Calculated properties

initially bare GaAs(110), after adsorbing 8.9 O per nm², removal of one surface atom as GaO(g), 1.35 nm² cell by rev-vdW-DF2//r²SCAN+rVV10 (remark: not checked against measurements; a rebuilt layer, which a real surface needn't reach; an upper bound) => removal energy (at the easiest site found, with any ligands taken from the surface) 5.38 eV
gas-phase reaction Mo(N(CH3)2)4 + SiH(NH2)3 → MoH(N(CH3)2)3 + Si(NH2)3(N(CH3)2), second reactant: a molecular model of a hydride on nitride; surface modeled: silicon nitride by r²SCAN-D4//ωB97X-D3(BJ) (remark: not checked against measurements) => reaction enthalpy at 298 K 3.3 kJ/mol